DFT results

1. monoclinic SnPtS$_{4}$ (P2/c): r2SCAN+rVV10 lattice thermal conductivity along a at 300 K by the Boltzmann equation in r2SCAN 1.70 W/(m K), lattice thermal conductivity along b at 300 K by the Boltzmann equation in r2SCAN 30.50 W/(m K), lattice thermal conductivity along c at 300 K by the Boltzmann equation in r2SCAN 33.50 W/(m K), free path beyond which half of the heat is carried at 300 K by the Boltzmann equation in r2SCAN 103.9 nm, mean lattice thermal conductivity with one isotope of each element at 300 K by the Boltzmann equation in r2SCAN 22.54 W/(m K), share of the heat-carrying phonons' scattering that is by four-phonon collisions at 300 K by the Boltzmann equation in r2SCAN 4.0 %
2. rhombohedral CrAl$_{3}$S$_{6}$ (R3): r2SCAN meta-GGA (remark: without scattering by spins) lattice thermal conductivity along a at 300 K by the Boltzmann equation in r2SCAN 7.79 W/(m K), lattice thermal conductivity along b at 300 K by the Boltzmann equation in r2SCAN 7.79 W/(m K), lattice thermal conductivity along c at 300 K by the Boltzmann equation in r2SCAN 5.32 W/(m K), mean lattice thermal conductivity with one isotope of each element at 300 K by the Boltzmann equation in r2SCAN 7.00 W/(m K), lattice thermal conductivity in its best direction at 300 K by the Boltzmann equation in r2SCAN 7.79 W/(m K)